| compound | space group | case | functional | surface energy [J/m²] |
|---|---|---|---|---|
| Ga2SnTe | I-42d, #122 | (1 1 2) surface plane | r2SCAN+rVV10 | 0.70 |
| CO | Pnma | (011) surface | r2SCAN+rVV10 | 0.05 |